- rhombohedral C1 N1 Ta2 [R-3m, #166]: r2SCAN average volume per atom 11.0 A^3/atom
- hexagonal magnesium hydroxychloride (Mg(OH)Cl) [P6_3mc, #186]: PBE average volume per atom 13.4 A^3/atom
- cubic Au1 Cl6 Rb2 Rh1 [Fm-3m, #225]: r2SCAN average volume per atom 25.2 A^3/atom
- Zr2AgIn [I4/mmm]: optB86b-vdW average volume per atom 20.5 A^3/atom